DFT results

With TASK, we obtain for CaLaCuTe<sub>3</sub> (110) in No. 11 (7.7 Å film) a conduction band minimum below the vacuum level of 2.32 eV.